Computed values

the study of adsorption in BEEF-vdW (on RPBE's structures) predicts that the (211) face of body-centered cubic Au has a BEEF-vdW ensemble uncertainty in the H adsorption energy of 0.16 eV, a σ(E<sub>ads</sub>) of OOH from the BEEF-vdW ensemble of 0.30 eV and a BEEF-vdW error estimate for the adsorption energy of H relative to that of OOH of 0.34 eV. the study of adsorption in BEEF-vdW (on RPBE's structures) predicts that the (10-14) face of Ni<sub>3</sub>Si<sub>4</sub> [R-3m, No. 166] has a BEEF-vdW ensemble uncertainty in the H adsorption energy of 0.07 eV, a BEEF-vdW ensemble uncertainty in the S adsorption energy of 0.18 eV and a spread of the difference between the H* and S* binding energies across the BEEF-vdW ensemble of 0.19 eV. the study of adsorption in BEEF-vdW (on RPBE's structures) gives the (010) face of Pd<sub>13</sub>Te<sub>2</sub> [P-1, No. 2] a BEEF-vdW ensemble uncertainty in the H adsorption energy of 0.09 eV, a BEEF-vdW ensemble uncertainty in the S adsorption energy of 0.22 eV and a spread of the difference between the H* and S* binding energies across the BEEF-vdW ensemble of 0.18 eV. the study of adsorption in BEEF-vdW (on RPBE's structures) gives the (0001) surface of ZrB [R-3m] a BEEF-vdW ensemble uncertainty in the H adsorption energy of 0.09 eV, a σ(E<sub>ads</sub>) of OH from the BEEF-vdW ensemble of 0.30 eV and a BEEF-vdW error estimate for the adsorption energy of H relative to that of OH of 0.23 eV. the study of adsorption in BEEF-vdW (on RPBE's structures) predicts that the (211) face of A15 Nb<sub>3</sub>Pt [Pm-3n, No. 223] has a BEEF-vdW ensemble uncertainty in the H adsorption energy of 0.06 eV. the study of adsorption in BEEF-vdW (on RPBE's structures) predicts that the (211) face of Hf<sub>3</sub>Si<sub>2</sub> [P4/mbm, No. 127] has a BEEF-vdW ensemble uncertainty in the H adsorption energy of 0.06 eV. the study of adsorption in BEEF-vdW (on RPBE's structures) gives the (110) face of VNiAl [P4mm, No. 99] (slab: large) a BEEF-vdW ensemble uncertainty in the H adsorption energy of 0.11 eV, a σ(E<sub>ads</sub>) of OH from the BEEF-vdW ensemble of 0.27 eV and a BEEF-vdW error estimate for the adsorption energy of H relative to that of OH of 0.21 eV. the study of adsorption in BEEF-vdW (on RPBE's structures) gives the (001) face of YZrPb [P4/nmm, No. 129] a BEEF-vdW ensemble uncertainty in the H adsorption energy of 0.10 eV. the study of adsorption in BEEF-vdW (on RPBE's structures) predicts that the (110) face of Sc<sub>5</sub>Rh<sub>4</sub>Si<sub>10</sub> [P4/mbm, No. 127] has a BEEF-vdW ensemble uncertainty in the H adsorption energy of 0.12 eV, a σ(E<sub>ads</sub>) of CO from the BEEF-vdW ensemble of 0.18 eV and a BEEF-vdW error estimate for the adsorption energy of H relative to that of CO of 0.15 eV. the study of adsorption in BEEF-vdW (on RPBE's structures) gives the (001) face of Zr<sub>2</sub>N [I4<sub>1</sub>/amd, No. 141] (slab: large) a BEEF-vdW ensemble uncertainty in the H adsorption energy of 0.08 eV. the study of adsorption in BEEF-vdW (on RPBE's structures) predicts that the (001) face of Ti<sub>3</sub>Si<sub>2</sub> [P4/mbm, No. 127] (slab: large) has a BEEF-vdW ensemble uncertainty in the H adsorption energy of 0.13 eV. the study of adsorption in BEEF-vdW (on RPBE's structures) gives the (100) face of Sc<sub>3</sub>ZrO [P4/mmm, No. 123] (slab: large) a BEEF-vdW ensemble uncertainty in the H adsorption energy of 0.12 eV. the study of adsorption in BEEF-vdW (on RPBE's structures) gives the (0001) face of MAX-phase Nb<sub>2</sub>GaC (slab: large) a BEEF-vdW ensemble uncertainty in the H adsorption energy of 0.08 eV. the study of adsorption in BEEF-vdW (on RPBE's structures) predicts that the (112) face of PrHfPd<sub>6</sub> [P4/mmm, No. 123] (slab: large) has a BEEF-vdW ensemble uncertainty in the H adsorption energy of 0.10 eV, a BEEF-vdW ensemble uncertainty in the N adsorption energy of 0.22 eV and a spread of the difference between the H* and N* binding energies across the BEEF-vdW ensemble of 0.19 eV.